{"compound": "single Al adatom at an Co-substituted A-type step of Al(111), with every second edge atom replaced by Co", "method": "RPBE", "remark": "the same calculation in r2SCAN+rVV10 missed its lab check on barriers; the adatom is metastable, as it's lower once it enters or rearranges the surface; it may sink or react before it hops; the clean slab's structure differs between functionals; the added element's arrangement is assumed", "activation energy for hopping down over the step edge, starting at the upper edge [eV]": 0.380, "exchange barrier for interlayer transport down the step, measured from the upper-edge site [eV]": 0.388}